Tb2Ir3Cu (space group R-3m, rhombohedral)
functional: r²SCAN
energy of formation: -0.75 eV/atom

Cs3GaPb4 (space group Cmc21, orthorhombic)
functional: r²SCAN
energy of formation: -0.32 eV/atom